Y$_{7}$Au$_{2}$Te$_{2}$ (Imm2, orthorhombic)
functional: TM
density of states within about 0.4 eV of the Fermi level: 0.945 states/eV per atom

ordered WGe$_{0.5}$Si$_{1.5}$ (P2$_{1}$/m, monoclinic), As on the Ge site, 1/4 substitution
functional: HSE
density of states within about 0.4 eV of the Fermi level: 0.145 states/eV per atom

YbAs (Fm-3m), Y substituting for Yb, 1 in 16
functional: SOGGA
density of states within about 0.4 eV of the Fermi level: 0.120 states/eV per atom

LaIr$_{2}$PdAl$_{4}$ (R-3m, rhombohedral), Cd on the Al site (13-fold site), 1/16 substitution
functional: HSE03
density of states within about 0.4 eV of the Fermi level: 0.329 states/eV per atom

Ti$_{5}$NbAl$_{2}$C$_{4}$ (P-3m1, trigonal)
functional: LDA
density of states within about 0.4 eV of the Fermi level: 0.349 states/eV per atom

Fe2P-type Pt$_{2}$Ge, Pd on the Pt site (10-fold site), dopant: Pd, 5.56%
functional: HSE
remark: doubtful
density of states within about 0.4 eV of the Fermi level: 0.158 states/eV per atom

AgAuSb$_{2}$Te$_{2}$ (Cm, monoclinic)
functional: HSE
remark: doubtful: it relaxed to a cell whose proportions differ from the given one's by over 8%
density of states within about 0.4 eV of the Fermi level: 0.164 states/eV per atom
energy of mixing from AgSbTe and AuSbTe in the C2/m structure: 10.66 meV/atom

Au$_{5}$AgGa (P4/mmm, tetragonal), Li on the Ga site, 1/4 substitution
functional: HSE12
density of states within about 0.4 eV of the Fermi level: 0.238 states/eV per atom

Al$_{8}$C$_{3}$N$_{4}$ (R-3m, rhombohedral), In on the Al site (next to 1 N), 1/24 substitution
functional: GGA-PBEsol
density of states within about 0.4 eV of the Fermi level: 0.105 states/eV per atom

L12 MnNi$_{3}$, Sn on the Ni site, 1/24 substitution
functional: r²SCAN
density of states within about 0.4 eV of the Fermi level: 0.589 states/eV per atom
spin polarisation near the Fermi level: -30.98 %
largest spin moment on one atom: 3.652 μB

Au$_{5}$BiS$_{4}$ (P-1, triclinic), As on the S site (2-fold site), 1/12 substitution
functional: GGA-PBEsol
density of states within about 0.4 eV of the Fermi level: 0.237 states/eV per atom

Sr$_{3}$CaFe$_{4}$O$_{12}$ (Amm2, orthorhombic)
functional: GGA-PBEsol
density of states within about 0.4 eV of the Fermi level: 0.265 states/eV per atom
spin polarisation near the Fermi level: -32.76 %
largest spin moment on one atom: 2.575 μB

BaCuZnAl (R3m), neutral H interstitial, 32-atom cell
functional: HISS
density of states within about 0.4 eV of the Fermi level: 0.373 states/eV per atom

Ni$_{2}$MoGe$_{3}$ (Pmc2$_{1}$, orthorhombic), Bi on the Ge site (next to 4 Mo and 2 Ni), 1/12 substitution
functional: optB88-vdW
density of states within about 0.4 eV of the Fermi level: 0.368 states/eV per atom

Mg$_{2}$Ir$_{5}$B$_{2}$Ge (P4/mbm, tetragonal), Ga on the B site, 1/8 substitution
functional: GGA-PBEsol
density of states within about 0.4 eV of the Fermi level: 0.195 states/eV per atom

Pd7GaAs2Te2 (I4/mmm)
functional: GGA-PBEsol
density of states within about 0.4 eV of the Fermi level: 0.321 states/eV per atom